Simulation summary

GGA-PBEsol run on Co₂ film on ruthenium with a capping layer of Re₁ finished: strain energy of magnet and cap = 1.22 J/m²